Computed values

We ran ωB97M-V/SMD//B3LYP-D4 on the second intermediate in the aqueous cleavage of the Si-N bond of Si(NH2)2F-NHSiH3 (a cluster model of silicon nitride) by F⁻ (6 further explicit waters, etchant at 1 mol/L, associative path; at this point: adduct) and found that its Si-N Wiberg bond order (bond to the leaving group) is 0.68, its intrinsic atomic orbital (IAO) charge on the Si center is 1.79 e, its intrinsic atomic orbital (IAO) charge of the departing nitrogen is -1.16 e and its Wiberg bond index (WBI) for the new Si-O bond is 0.54.
When an In atom (with a share of the trapped electrons; neighbours O at 2.04, 2.05, 2.23, 2.35 and 2.49 Å; nearest metal Ga at 3.00 Å; 2.1 Å from the defect) at an O vacancy (charge 0; the missing O was bonded to 2 In and 2 Zn; nearest metals Zn at 1.7 Å, In at 1.9 Å, In at 2.1 Å, Zn at 2.6 Å and Zn at 3.2 Å) in amorphous InGaZnO4 (cooled at 270 K/ps) is calculated with r²SCAN (remark: not checked against measurements; a learned potential made the glass; with the core hole its sign may differ), the In 1s binding energy shift in the initial-state approximation, relative to the In mean in the pristine film is 0.57 eV and the ΔEB(In 1s, initial state) with respect to the same site in the defect-free cell is 0.54 eV.
We ran GGA-PBEsol on a cluster of 6 In atoms on the bare ZrN(100) surface (unreacted with the surface) (remark: the same calculation in r2SCAN+rVV10 missed its lab check) and found that its energy of the heaped or upright form less the flat-lying form is 0.59 eV.
When In_Si at the (110) stacking fault in WSi2 (tungsten disilicide) (I4/mmm, tetragonal) (with a shift of 1/4[1-11]) is calculated with PBEsol on r²SCAN geometries (remark: not checked against measurements), the segregation energy at the site closest to the fault plane (negative = bound) is -0.081 eV.
We ran r²SCAN on an O atom (bonded to 3 Ga; 3.17 Å from the defect) at interstitial H (charge +1; as a hydroxyl; nearest metals In at 2.4 Å, Ga at 2.5 Å, Ga at 2.6 Å, Ga at 2.8 Å and Ga at 3.0 Å) in amorphous phase of In-Ga-Zn-O with 1:4:1 cation stoichiometry (remark: such values missed their lab check; a learned potential made the glass) and found that its ¹⁷O quadrupole coupling C_Q (eQV_zz/h) is 5.88 MHz and its quadrupolar asymmetry is 0.27.
When the gas-phase dissociation TaCl4(NEtMe)⁺ → TaCl4 + NEtMe⁺ (rearranged) is calculated with ωB97M-V//ωB97X-D3(BJ) (remark: not checked against measurements; the ion is at best metastable), the 0 K dissociation energy is -0.08 eV.
When PdHg (P2_13, cubic) (r2SCAN structure) is calculated with LAK, the ballistic conductance per unit area across the (001) plane is 0.558 ×10¹⁵ S/m², the ballistic conductance per unit area across the (110) plane is 0.557 ×10¹⁵ S/m² and the ballistic conductance per unit area across the (111) plane is 0.567 ×10¹⁵ S/m².
We ran HSE on hydrogen interstitial defect in a-In-Ga-O, In/Ga = 2/1 (remark: a learned potential made the glass; not checked against measurements; in r2SCAN it would probably ionise first at some sites) and found that its SD over sites of the lowest one-hop barrier, H moving among the metal atoms, q = -1 is 0.31 eV.
When the reaction Ta((CH3)3CN)(N(CH3)2)2(NH)* → Ta((CH3)3CN)(HN(CH3)2)(N(CH3)2)N* on N-terminated ε-TaN(10-11) is calculated with RPBE//rev-vdW-DF2, the energy barrier for the surface reaction from the adsorbed initial state is 1.18 eV.
We ran optB88-vdW//rev-vdW-DF2 on the breakup of surface-bound CCHCHCHC into adsorbed CHCHCHC and a C adatom on the (0001) face of ruthenium already carrying 3.9 nitrogen atoms per square nanometer (1.02 nm² cell) (remark: the same calculation in rev-vdW-DF2 missed its lab check on clean surfaces' barriers; the layer rearranges into a higher form than its reference, and a lower one may exist; the search may have missed a lower arrangement of the layer) and found that its energy barrier for the surface reaction from the adsorbed initial state is 1.84 eV, its ETS − E(separately adsorbed products) is 0.64 eV and its ΔETS relative to the clean surface (gas-phase reference for both) is 1.18 eV.
When an isolated pair of neutral Ru and Sn atoms (lowest electronic state found, head-on collision, by centre-of-mass energy) is calculated with scalar-relativistic PBE0 (remark: not checked against measurements), the classical turning point at 1000 eV is 0.705 Å and the classical turning point at 3000 eV is 0.508 Å.
We ran RPBE//rev-vdW-DF2 on NH2(ads) on Si-terminated TiSi2(111), C54 phase (remark: the same calculation in rev-vdW-DF2 missed its lab check) and found that its formation energy referenced to gas-phase NH3 and H2 is -0.32 eV.
We ran HSE on Ni_Si in Si (silicon) (charge +1, spin 1/2, about C3v symmetry, nucleus: Si with 4 Si at 2.36 Å, 7.64 Å from the atom with the most spin, mean of 3 alike) (remark: sensitive to the k-mesh) and found that its integrated spin magnetization in the atom's Voronoi volume is 0.009 electrons and its atomic p spin population ρp (PAW sphere) is 0.004 electrons.
When the gas-phase dissociative ionization e⁻ + GeMe3(SiCl3) → GeMe2(SiCl3)⁺ + CH3 + 2 e⁻ is calculated with PBE0-D3(BJ)//ωB97X-D3(BJ) (remark: not checked against measurements), the thermochemical reaction threshold ΔE(0 K) is 10.12 eV.
We ran HISS on O vacancy in the vicinity of the a-In3GaZn2O8/a-Al2O3 interface (1.4 Å into the amorphous Al2O3 from interface 2, total charge +2, reaction: H in the O vacancy + H on a nearby anion → the vacancy + H2) (remark: one path at one site in one model; the reactants have a lower arrangement; the products have a lower arrangement; not checked against measurements) and found that its energy of reaction (final minus initial state) is 0.83 eV.
We ran r²SCAN on an O vacancy (charge +1; the missing O was bonded to 2 In and 2 Zn; nearest metals Zn at 1.7 Å, In at 2.1 Å, Zn at 2.3 Å, In at 2.4 Å and In at 3.8 Å) in amorphous phase of In-Ga-Zn-O with 3:1:1 cation stoichiometry (remark: not checked against measurements; a learned potential made the glass; it may ionize in a larger cell; this form is never the stable one in HSE06) and found that its second-moment width √M2 of the full In, Ga and H ESR hyperfine envelope is 250.8 mT, its standard deviation of the full EPR spectrum due to In, Ga and H hyperfine splittings excluding the largest-contributing nucleus is 20.7 mT and its spin participation ratio (as a fraction of a cell of about 170 atoms) is 0.058.
We ran ωB97X-D3(BJ) on gaseous AlH2(NiPr2) (name: (diisopropylamido)dihydridoaluminium) and found that its zero point energy (ZPE) is 5.726 eV.
We ran rev-vdW-DF2 on r²SCAN+rVV10 geometries on one Ti atom on free-standing monolayer 1H-MoSe2 with a vacancy of one Mo and three of its Se neighbours (cut from the upper face) (remark: the same calculation in r2SCAN+rVV10 missed its lab check) and found that its binding energy at the most stable site, relative to the free atom (positive = bound) is 7.00 eV, its energy of the transition state for crossing the sheet, with the free atom as zero is -6.00 eV, its most favorable site energy, adatom on the perfect sheet as reference is -4.83 eV and its energy of the penetration transition state referenced to the adatom on the pristine sheet is -3.83 eV.
We ran r²SCAN+rVV10 on a shorted MIM capacitor with a wurtzite Al0.67Sc0.33N(0001) layer and SrMoO3(001) electrodes (SrO termination) (8 cation planes thick, ordered alloy with zigzag chains of the rarer cation, cubic perovskite SrMoO3 strained to fit the film, abrupt single-domain model) (remark: not checked against measurements) and found that its minimum in-plane principal strain applied to the electrode to match the film (positive for tension) is 0.1 % and its principal strain ε_max of the electrode constrained to the film lattice (negative if compressive) is 4.5 %.
We ran LDA on PBEsol geometries on antisite disorder in CuAl2 (I4/mcm) (long-range order parameter 0.51, where 1 is ordered and 0 random) (remark: the lattice partly rebuilt itself on relaxing; a cell changed shape, which a film might not allow) and found that its density of states at the Fermi level is 0.32 states/(eV atom) and its per-atom energy increase over the pristine crystal is 0.117 eV atom⁻¹.
When one NH3 molecule in porous low-k organosilicate glass (SiCOH) with two methyl groups per three Si atoms (simulated as Si27C18O45H54) (at one cell's lowest site, centred 2.71 Å from the nearest atom of the undisturbed glass, closest contact H to H 2.30 Å) is calculated with PBE0-D3(BJ) on r²SCAN+rVV10 geometries (remark: not checked against measurements; the glass is a bond-switching model), the incorporation energy relative to the isolated gas species (negative if bound) is -0.40 eV.
When the reaction Co(iPr-dad)2(g) + SiH3CH3(g) → CoSi(s) + 2 CH3CH(CH3)NCCHNC(CH3)CH3(g) + 1/2 C2H4(g) + 4 H2(g) (iPr-dad: 1,4-diisopropyl-1,4-diazabutadiene) is calculated with RPBE//rev-vdW-DF2 (remark: this method missed its lab check, putting depositions too far uphill), the reaction energy without zero-point or thermal corrections is 2.22 eV, the Gibbs free energy change at 200 °C for gaseous reactants and products each at 1 bar is -1.64 eV, the Gibbs free energy change at 300 °C for gaseous reactants and products each at 1 bar is -2.30 eV and the Gibbs free energy change at 400 °C for gaseous reactants and products each at 1 bar is -2.97 eV.
We ran a collision-limit estimate on ωB97M-V//PBE0-D3(BJ) on the gas-phase reaction BiPh3 → BiPh2 + Ph (remark: not checked against measurements) and found that its log10 of an upper bound on the high-pressure rate constant in s⁻¹ at 200 °C is -8.1, its log10 of an upper bound on the high-pressure rate constant in s⁻¹ at 300 °C is -3.1 and its log10 of an upper bound on the high-pressure rate constant in s⁻¹ at 400 °C is 0.4.
We ran LAK ΔSCF on r²SCAN geometries on a hydroxyl's O at interstitial H (charge -1; with two electrons trapped on metals) in gallium zinc oxide (amorphous, 1 Ga per 2 Zn) (remark: a learned potential made the glass; without the cell's charged background, about 0.2 eV higher per unit of positive charge; some sites may ionize in a larger cell; some sites include a lasting rearrangement of the glass; most sites are probably less stable than at charge +1) and found that its O 1s core-level shift (CLS) averaged over 8 sites and referenced to the mean O binding energy in the defect-free film is 0.91 eV, its lowest O 1s core-level shift among 8 sites, relative to the mean O 1s binding energy of the defect-free film is 0.09 eV and its O 1s BE shift vs. the defect-free film's O mean (highest of 8 sites) is 1.72 eV.
We ran PBE0-D3(BJ)//ωB97X-D3(BJ) on gaseous Ge(hmds)⁻ (triplet, anion of: (bis(trimethylsilyl)amido)germanium) (remark: the singlet is spin-contaminated, so the true gap is probably about twice this) and found that its singlet energy relative to the triplet (without ZPE) is 0.21 eV.
When the reaction O-H* + Hf(MeCp)2Me2 → O-Hf(MeCp)2Me* + CH4 (Hf(MeCp)2Me2 = dimethylbis(methylcyclopentadienyl)hafnium) at a full inhibitor layer of bis(dimethylamino)dimethylsilane (bound by SiMe2(NMe2)2 + H* → SiC4H12N* + C2H7N; 1.7 per nm²) on non-crystalline HfO2 with 6.7 surface OH groups per square nanometer (1.19 nm² cell, gas at 10 Pa) is calculated with transition-state theory on optB88-vdW//r²SCAN+rVV10 (remark: not checked against measurements; crowded by its periodic images; one patch of a glass that a learned potential made; with estimated vibrations), the activation energy for reaction out of the adsorbed state from the Arrhenius equation at 250 °C is 1.73 eV and the lg(k/s⁻¹) for the reaction starting from the adsorbed state, 250 °C is -5.4.
When polar orthorhombic (Pca21) Hf0.5Zr0.5O2 with Ga on 12.5% of the cation sites and Ta on 12.5% of the cation sites (stress-free, one quasi-random Hf12Zr12Ga4Ta4O64 cell, single domain, axis 1 the long one and 3 along the polarization as counted from fluorite) is calculated with r²SCAN+rVV10 (remark: functionals disagree widely), the e33 (clamped-ion) is 0.58 C/m² and the internal-strain contribution to the piezoelectric constant e33 is -2.70 C/m².
We ran r²SCAN with semicore states on an O atom (bonded to 2 In and 1 Ga at 1.88 to 2.23 Å) in amorphous phase of In-Ga-Zn-O with 2:2:1 cation stoichiometry (defect-free, quenched sample 1) (remark: such values missed their lab check; a learned potential made the glass; the sign means little, as η is near 1) and found that its ¹⁷O quadrupole coupling C_Q (eQV_zz/h) is -4.27 MHz.
When near-interfacial H_i defect in an a-SiO2/a-InGaZnO4 stack (5.7 Å into the amorphous SiO2 from interface 1, bonded to 1 O at charge +1, bonded to 1 Si at charge -1) is calculated with HISS (remark: one site in one model; one charge is only metastable; its depth differs with its charge; the same calculation in HSE06 missed its lab check), the ε(+1/0) − E_VBM, a-InGaZnO4 is 5.26 eV.
We ran a collision-limit estimate on ωB97M-V//PBE0-D3(BJ) with Lindemann falloff on the gas-phase reaction CH2CCHCCH → CHCCHCCH + H (remark: not checked against measurements) and found that its upper-limit log10 k (k in s⁻¹) at 300 °C with 100 Pa of N2 as bath gas is -16.0.
We ran rev-vdW-DF2 on the Ni/Si-terminated NiSi(010) surface with an adsorbed PF3 layer (lattice constants b < a < c) (1.16 nm² cell) (remark: not checked against measurements) and found that its average chemisorption or physisorption energy per adsorbate at 0.9 per nm², negative if bound is -1.04 eV, its average chemisorption or physisorption energy per adsorbate at 1.7 per nm², negative if bound is -1.06 eV, its average chemisorption or physisorption energy per adsorbate at 2.6 per nm², negative if bound is -1.07 eV, its average chemisorption or physisorption energy per adsorbate at 3.5 per nm², negative if bound is -1.04 eV and its average chemisorption or physisorption energy per adsorbate at 6.1 per nm², negative if bound is -0.76 eV.
We ran r²SCAN ΔSCF on an O atom (of a hydroxyl; neighbours Ga at 1.91 Å (which has 5 O), Ga at 1.95 Å (5 O); H at 0.978 Å; 0.98 Å from the defect) at interstitial H (charge +1; as a hydroxyl; nearest metals Ga at 2.4 Å, In at 2.5 Å, Ga at 2.5 Å, In at 2.6 Å and In at 3.3 Å) in indium gallium oxide (amorphous, 3 In per 1 Ga) (remark: a learned potential made the glass; without the cell's charged background, about 0.2 eV higher per unit of positive charge) and found that its O 1s core-level binding energy shift relative to the O average in the defect-free film is 1.54 eV.